[r2SCAN] triclinic Al2 Co1 Pt1 in P1: electronic DOS in a window of about ±0.4 eV centered on the Fermi energy = 0.348 states/eV per atom, spin polarisation near the Fermi level = -28.03 %, max. atomic spin moment m_s = 1.260 Bohr magnetons